Computed values

Within rev-vdW-DF2, the reaction Ir(CH2CHCHCH2)(Cp)* → Ir(cyclo[CCHCHCHCH])(CH2CHCHCH2)* + H* on Ir(111) precovered with 5.6 NH per nm² (1.61 nm² cell) (remark: this method missed its lab check on clean surfaces' barriers; the layer has a lower arrangement that the search missed; counts from the reactant's rearranged layer; the top may be too high, as its layer is in a higher form than the reactant's; the search may have missed a lower arrangement of the layer; any barrier to entering the layer is left out) is found to have an energy of the transition state relative to the gas-phase reactant of -0.22 eV.
Within RPBE//rev-vdW-DF2, CH3CH2I(a) → CH3CHI(a) + H(a) on Ru(0001) precovered with 0.6 p-cymene/nm² (1.59 nm² cell, cymene: p-cymene) (remark: any barrier to entering the layer is left out; only an estimate, as no saddle converged; further bonds break past the saddle; the top lies below the separated reactants or products) is found to have an energy of the transition state relative to the gas-phase reactant of 0.44 eV.
the surface reaction H2O_ads → OH_ads + H_ads on Mo(321) with 9.0 × 10¹⁴ cm⁻² of preadsorbed CO (slab cell with a surface area of 1.11 nm²) was studied in rev-vdW-DF2 (remark: this method missed its lab check on clean surfaces' barriers; the layer has a lower arrangement that the search missed; the layer rearranges into a higher form than its reference, and a lower one may exist; the search may have missed a lower arrangement of the layer; any barrier to entering the layer is left out), where its energy of the transition state relative to the gas-phase reactant equals -0.14 eV.
SiH4(ads) → SiH3(ads) + H(ads) on Si-terminated IrSi(011), axes b < a < c, at an Cl precoverage of 8.9 nm⁻² (slab cell with a surface area of 1.57 nm²) was studied in optB88-vdW//rev-vdW-DF2 (remark: the same calculation in rev-vdW-DF2 missed its lab check on clean surfaces' barriers; any barrier to entering the layer is left out), where its energy of the transition state relative to the gas-phase reactant equals 0.29 eV.
Si3H8(ads) → SiH3SiHSiH3(ads) + H(ads) on Si-terminated RhSi(011), MnP structure with axes b < a < c, at an F precoverage of 10.1 nm⁻² (slab cell with a surface area of 1.58 nm²) was studied in rev-vdW-DF2 (remark: this method missed its lab check on clean surfaces' barriers; the layer has a lower arrangement that the search missed; the surface itself rearranges; counts from the reactant's rearranged layer; the top may be too high, as its layer is in a higher form than the reactant's; may include a further rebuilding of the surface; any barrier to entering the layer is left out; DFT didn't follow the whole path), where its energy of the transition state relative to the gas-phase reactant equals -0.86 eV.
the reaction SiH3CH3* → SiH2CH3* + H* on Si-terminated PtSi(011) (axes b < a < c) precovered with 4.4 PF3 per nm² (slab cell with a surface area of 1.58 nm²) was studied in r2SCAN+rVV10//rev-vdW-DF2 (remark: the same calculation in rev-vdW-DF2 missed its lab check on clean surfaces' barriers; the layer has a lower arrangement that the search missed; counts from the reactant's rearranged layer; the search may have missed a lower arrangement of the layer; any barrier to entering the layer is left out), where its energy of the transition state relative to the gas-phase reactant equals 0.13 eV.
Within optB88-vdW//rev-vdW-DF2, the reaction Rh(C2H4)2(acac)* → Rh(C2H4)2* + acac* on Rh(111) precovered with 10.2 O per nm² (1.57 nm² cell, acac: acetylacetonate) (remark: the same calculation in rev-vdW-DF2 missed its lab check on clean surfaces' barriers) is found to have an energy of the transition state relative to the gas-phase reactant of -0.12 eV.
Within RPBE//rev-vdW-DF2, the reaction Ru(Me-amd)2(CO)2* → Ru(Me-amd)2(CO)* + CO* on Al-terminated RuAl(100) precovered with 1.9 Me-amd per nm² (1.61 nm² cell, Me-amd: N,N'-dimethylacetamidinate) (remark: any barrier to entering the layer is left out; DFT didn't follow the whole path) is found to have an energy of the transition state relative to the gas-phase reactant of 2.66 eV.